DFT results

- cadmium tin diarsenide (space group Aem2): SCAN (remark: doubtful: it includes the strain energy of another functional's geometry) ΔEf -0.12 eV per atom [expt.: CdSnAs2 (I-42d): formation enthalpy = -60.7 kJ/mol]
- Cu₂SiO₄ (space group I4₁/amd), +0.8% biaxial strain in the (001) plane: SevenNet-l3i5 (machine-learned potential) atomic volume 11.0 Å3/atom